Calculated properties

* C15 CeNi2, Gd atom occupying a Ce lattice site, 1 out of 8: PBEsol+SOC density of states within about 0.4 eV of the Fermi level 2.001 states/eV per atom, net spin moment of the cell 6.633 μB, largest spin moment on one atom 6.733 μB, largest orbital moment on one atom, in size 0.047 μB
* hexagonal Hf4C3Sb [P6_3/mmc], B atom occupying a C lattice site (site 1 of 2), 1 out of 18: DFT (r2SCAN) (remark: doubtful) density of states within about 0.4 eV of the Fermi level 0.317 states/eV per atom
* Ti3MoSi4 [Pmmm], neutral Mo vacancy, 32-atom cell: optPBE-vdW density of states within about 0.4 eV of the Fermi level 0.663 states/eV per atom
* ω-tungsten diboride, Bi atom occupying a W lattice site, 1 out of 16: DFT-PBEsol density of states within about 0.4 eV of the Fermi level 0.281 states/eV per atom
* monoclinic TaPt2Se2S3Te [Cm]: DFT-PBEsol density of states within about 0.4 eV of the Fermi level 0.307 states/eV per atom
* cubic Y12Ni6Sn [Im-3], neutral antisite Sn on the Ni sublattice, 38-atom simulation cell: vdW-DF2 density of states within about 0.4 eV of the Fermi level 0.820 states/eV per atom
* tetragonal IrPd3 [I4/mmm], neutral Ir vacancy defect, 32-atom simulation cell: HISS density of states within about 0.4 eV of the Fermi level 0.715 states/eV per atom
* rutile VO2 [P42/mnm], Lu substituting for V, 1 in 8: LAK density of states within about 0.4 eV of the Fermi level 0.337 states/eV per atom, spin polarisation near the Fermi level 99.55 %, net spin moment of the cell 6 μB, largest spin moment on one atom 1.104 μB
* HfTiZr6Pd4 [I4mm]: DFT (LDA) density of states within about 0.4 eV of the Fermi level 0.769 states/eV per atom
* Ta5Nb2C7 [R-3m]: WC density of states within about 0.4 eV of the Fermi level 0.327 states/eV per atom
* CsCl-type RhIn, Si atom occupying a Rh lattice site, 1 out of 16: DFT (r2SCAN) density of states within about 0.4 eV of the Fermi level 0.459 states/eV per atom
* trigonal V3Mo5N8 [P-3m1], B atom occupying a N lattice site (next to 3 Mo and 3 V), 1 out of 16: r²SCAN+D3(BJ)-ATM density of states within about 0.4 eV of the Fermi level 0.449 states/eV per atom
* monoclinic La3SnO3 [C2/m]: r²SCAN+SOC (remark: doubtful: the average over energy may be far from the value at the Fermi level itself, and can even change the other way) density of states within about 0.4 eV of the Fermi level 0.208 states/eV per atom
* orthorhombic MnAl6, Cu atom occupying a Mn lattice site, 1 out of 4: DFT (r2SCAN) density of states within about 0.4 eV of the Fermi level 0.326 states/eV per atom
* tetragonal Ni5GaBi [P4/mmm], Ge atom occupying a Bi lattice site, 1 out of 4: vdW-DF2 density of states within about 0.4 eV of the Fermi level 0.709 states/eV per atom
* tetragonal Rh3NiAl4 [P4/mmm]: hybrid DFT (HSE06) density of states within about 0.4 eV of the Fermi level 0.252 states/eV per atom
* Ta4AlC3 MAX phase, Ti atom occupying a Ta lattice site (6-fold site), Ti doping level: 12.5%: DFT-PBEsol density of states within about 0.4 eV of the Fermi level 0.249 states/eV per atom
* cubic BaZn3P3 [Pm-3n], Mg atom occupying a Zn lattice site, 1 out of 12: DFT (LDA) density of states within about 0.4 eV of the Fermi level 0.193 states/eV per atom
* trigonal TaMoS3Se [P3m1], neutral Mo vacancy defect (next to 3 S and 3 Se), 36-atom simulation cell: r²SCAN-L density of states within about 0.4 eV of the Fermi level 0.520 states/eV per atom
* Ca3In12Sn [P4/mmm], Hg substituting for In (site 1 of 5), 1 in 24: DFT (r2SCAN) density of states within about 0.4 eV of the Fermi level 0.444 states/eV per atom
* orthorhombic LaPt4Zn [Cmmm], Hg atom occupying a Zn lattice site, 1 out of 6: OFR2 density of states within about 0.4 eV of the Fermi level 0.426 states/eV per atom
* tetragonal Ta4Mo5 [I4/mmm], Nb atom occupying a Ta lattice site, 1 out of 12: OFR2 density of states within about 0.4 eV of the Fermi level 0.688 states/eV per atom
* A15 Ta3Sn, Ni atom occupying a Sn lattice site, 1 out of 8: DFT (r2SCAN) density of states within about 0.4 eV of the Fermi level 0.995 states/eV per atom
* orthorhombic Hf2ZrIrAu2Al3 [Amm2]: DFT (r2SCAN) density of states within about 0.4 eV of the Fermi level 0.484 states/eV per atom